DFT results

Crystal  System  Theory  Remark  Difference of the Zr 3d binding energy from that of gaseous ZrF4 (the solid's counted from the Fermi level, and the gas's from the vacuum level) [eV]
orthorhombic Hf0.5Zr0.5O2 between TiN(111) electrodes  Zr atom (bonded to 4 O at 2.08 to 2.35 Å and 1 Ti at 3.72 Å; 1.9 Å from the defect's centre; 2.8 Å into the orthorhombic Hf0.5Zr0.5O2 from the electrode's outer plane that the polarization points towards) at an O vacancy (4.4 Å into the orthorhombic Hf0.5Zr0.5O2 from the electrode's outer plane that the polarization points towards) in a stack  LAK ΔSCF on r2SCAN geometries  atoms' shifts narrowly missed their lab check; one small model of the interface; the stack's own moments are left out; a final state screened by an electron from the metal, up to 1 eV under the poorly screened one; the oxide's binding energies are probably too high  -10.44
m-phase ZrO$_{2}$(010) film between TiN(001) contacts with 5.5 added oxygen atoms per square nanometer  Zr atom (bonded to 6 O at 2.07 to 2.33 Å and 1 N at 2.35 Å; bonded to the added N; 3.0 Å into the monoclinic ZrO2(010) from the electrode's outer plane) at N on O's site (0.7 Å outside the electrode's outer plane) in a stack  r2SCAN ΔSCF  atoms' shifts narrowly missed their lab check; one small model of the interface; includes a wider rearrangement of the stack; atoms move off their sites; a final state screened by an electron from the metal, up to 1 eV under the poorly screened one; the oxide's binding energies are probably too high  -9.19